Simulation summary

Compound; Symmetry; Functional; Formation energy [eV per atom]
LiScAl2; F-43m; r²SCAN; -0.20
SrGeP2S6; P21; r²SCAN+rVV10; -0.80
InGaS3; Cmc2_1; HSE06+D3; -0.78
CaCu2Te2; P-3m1; r²SCAN+rVV10; -0.72